Relaxed structures from a DFT study of Sn at the Σ5 (210)[001] symmetric tilt grain boundary in bcc W

They can include metastable forms and reference structures, such as a clean host or a free molecule. Learned potentials proposed many of the starting structures, and made any amorphous part.

A bicrystal and its third vector (SnW145), relaxed in r2SCAN:
146
Lattice="12.676 0 0.0038 0 7.0861 0.0037 0.008 0.0138 26.5055" pbc="T T T"
W 3.178 1.661 0.007
W 10.782 1.759 0.136
W 0.676 1.754 0.321
W 5.541 4.136 1.034
W 2.364 4.177 1.058
W 8.75 4.18 1.051
W 11.906 4.215 1.065
W 7.13 6.475 1.426
W 4.014 6.428 1.461
W 10.296 6.396 1.512
W 0.83 6.363 1.568
W 5.563 1.446 2.299
W 8.791 1.419 2.389
W 2.383 1.399 2.486
W 11.905 1.385 2.521
W 0.801 3.534 3.141
W 3.967 3.548 3.105
W 10.339 3.548 3.121
W 7.158 3.551 3.093
W 5.569 5.704 3.707
W 8.737 5.698 3.741
W 2.398 5.684 3.769
W 11.905 5.68 3.786
W 0.815 0.696 4.532
W 3.992 0.703 4.485
W 7.15 0.708 4.457
W 10.316 0.702 4.512
W 2.398 2.838 5.241
W 5.569 2.842 5.185
W 8.738 2.841 5.204
W 11.906 2.84 5.26
W 0.815 4.97 5.921
W 3.986 4.966 5.882
W 7.151 4.973 5.869
W 10.32 4.968 5.898
W 5.57 0.008 6.582
W 8.735 0.007 6.602
W 2.404 7.083 6.63
W 11.905 7.08 6.647
W 3.985 2.119 7.338
W 7.152 2.122 7.312
W 0.815 2.118 7.354
W 10.321 2.119 7.352
W 2.405 4.249 8.018
W 11.903 4.248 8.035
W 5.57 4.25 7.976
W 8.734 4.251 7.99
W 3.984 6.386 8.721
W 7.152 6.394 8.702
W 10.327 6.386 8.742
W 0.817 6.385 8.786
W 2.412 1.396 9.498
W 5.575 1.408 9.458
W 8.727 1.405 9.471
W 11.897 1.393 9.517
W 0.819 3.541 10.124
W 4.009 3.549 10.111
W 10.295 3.546 10.123
W 7.145 3.56 10.099
W 5.576 5.706 10.731
W 8.72 5.699 10.749
W 2.501 5.649 10.839
W 11.822 5.623 10.889
W 3.94 0.698 11.719
W 7.157 0.736 11.671
W 10.365 0.682 11.75
Sn 0.79 0.604 12.141
W 5.572 2.9 12.181
W 8.707 2.915 12.187
W 2.437 2.999 12.197
W 11.86 3.024 12.205
W 7.081 5.341 12.916
W 4.548 5.379 13.163
W 9.574 5.423 13.229
W 2.038 5.311 13.448
W 12.065 5.322 13.563
W 0.785 2.906 14.327
W 3.933 2.918 14.314
W 10.321 2.925 14.319
W 7.134 2.964 14.287
W 5.572 0.64 14.694
W 8.669 0.659 14.709
W 2.413 0.735 14.886
W 11.825 0.75 14.908
W 7.12 5.659 15.543
W 3.911 5.697 15.687
W 10.309 5.709 15.734
W 0.784 5.754 15.789
W 2.348 3.583 16.395
W 5.527 3.559 16.352
W 8.718 3.561 16.36
W 11.891 3.592 16.404
W 3.947 1.423 17.022
W 7.119 1.406 16.971
W 10.292 1.431 17.039
W 0.781 1.447 17.074
W 5.54 6.406 17.731
W 8.697 6.409 17.746
W 2.368 6.413 17.798
W 11.873 6.416 17.81
W 7.12 4.273 18.45
W 0.781 4.282 18.533
W 3.95 4.275 18.484
W 10.289 4.278 18.503
W 5.54 2.147 19.143
W 2.367 2.149 19.179
W 8.702 2.149 19.153
W 11.872 2.151 19.189
W 7.121 0.023 19.846
W 0.78 0.037 19.931
W 3.952 0.026 19.875
W 10.288 0.032 19.898
W 2.366 4.996 20.627
W 5.538 4.996 20.589
W 8.703 4.998 20.602
W 11.873 4.998 20.636
W 7.121 2.868 21.241
W 0.781 2.871 21.324
W 3.954 2.865 21.269
W 10.285 2.868 21.295
W 2.359 0.73 22.026
W 5.537 0.725 21.972
W 8.71 0.729 21.991
W 11.874 0.736 22.048
W 3.954 5.712 22.738
W 7.122 5.706 22.716
W 0.78 5.733 22.802
W 10.288 5.724 22.76
W 2.383 3.576 23.403
W 5.551 3.561 23.368
W 8.687 3.575 23.382
W 11.866 3.579 23.414
W 3.968 1.427 24.027
W 7.123 1.411 23.98
W 10.236 1.444 24.11
W 0.786 1.473 24.213
W 5.52 6.393 24.942
W 8.728 6.422 24.986
W 2.338 6.458 25.047
W 11.896 6.496 25.077
W 3.988 4.201 25.449
W 7.122 4.239 25.441
W 0.807 4.165 25.473
W 10.273 4.214 25.452
W 5.693 1.78 26.19
W 8.269 1.778 26.357
